HSE06-D3(BJ)//r2SCAN+rVV10 predicts that the etch step (*Ge)(*Si)SiF2 + HF(g) → (*Ge)SiF3 + *SiH (HF breaking the Si-Si back bond; once the site has reacted with 1 F2; Ge in place of one of the site's Si neighbours) on F-terminated Si(100)-(2×1) (one F per dimer atom) (supercell cross-section 1.18 nm²) (remark: not checked against measurements) has an adsorption energy before reaction (negative if bound) of -0.26 eV and a reaction energy (from the separated reactants to the product) of -1.06 eV.
HSE06-D3(BJ)//r2SCAN+rVV10 with a CCSD(T) cluster correction predicts that the reaction O-H* + SiH2Me2 → O-SiHMe2* + H2 (first ligand exchange) on amorphous SiO2 surface with 4.1 OH groups per square nanometer (slab area 1.45 nm² per cell) (remark: not checked against measurements; one patch of a glass that a learned potential made) has an adsorption energy before reaction (negative if bound) of -0.69 eV, a reaction energy (from the separated reactants to the separated products) of -1.33 eV, a reaction energy (from the separated reactants to the adsorbed products, before desorption) of -1.38 eV and a desorption energy of the gaseous product of 0.05 eV.